Computed values

PBEsol gives LiCu₂Si in Fm3̄m, #225 a logarithmically averaged phonon energy ħω_log of 19.4 meV and a λ × mean-squared phonon energy of 189 meV². r2SCAN gives LiCu₄In in F4̄3m, #216 a line resistivity at 8 nm linewidth and 300 K (square cross-section, r2SCAN) of 19.9 uOhm cm.